Calculated properties

- amorphous In2O3, reaction In-O + H2 → In-H + H-O of one molecule with one In-O bond, at one 2.24 Å bond picked as typical, with the attacked In bonded to 6 O, and the leaving O to 4 In at angles of 97°, 99° and 111° to the bond: r2SCAN on r2SCAN+rVV10 geometries (remark: not checked against measurements; a learned potential made the glass; the search is unsure in glasses with a metal) ΔE(free molecule + empty glass → pre-reaction complex) 1.52 eV
- monoclinic HfO₂, complex of Sn replacing Hf and C replacing O (Sn_Hf–C_O), charge +1, spin 1/2, on the O site with 3 Hf at a mean 2.08 Å, about C1 symmetry, nucleus: O with 1 C at 1.41 Å and 2 Hf at 2.13 to 2.22 Å, 1.41 Å from the atom with the most spin: PBEsol on HSE06 geometries (remark: this charge is never the stable one) isotropic ¹⁷O hyperfine constant A_iso -2.27 MHz, ¹⁷O dipolar hyperfine coupling T (A∥ = a_iso + 2T) -13.3 MHz, N↑ − N↓ in the atom's Voronoi cell 0.087 electrons
- monoclinic Ga₂O₃, complex of an O-site vacancy and Hf replacing Ga (V_O–Hf_Ga), 6 O around the Ga site (mean 2.00 Å) and 3 Ga around the O site (mean 1.87 Å), M = 1 μ_B for charge +2, 0 μ_B for charge +1, charge +2 in its metastable form: DD-r2SCAN (remark: one charge is never the lowest (negative U); the pair isn't bound at some charges; the host also self-traps holes; such values missed their lab check) vertical transition energy for radiative hole capture, initial charge state +1 0.90 eV, vertical optical ionization energy, hole to the valence band, initial charge state +2 3.87 eV
- w-AlN, complex of Hf replacing Al and C replacing N (Hf_Al–C_N), charge -1, spin 1/2, about Cs symmetry, nucleus: Al with 1 C at 1.90 Å and 3 N at 1.90 to 1.91 Å, 3.22 Å from the atom with the most spin: PBEsol on HSE06 geometries e²qQ/h of ²⁷Al -6.41 MHz, N↑ − N↓ in the atom's Voronoi cell 0.006 electrons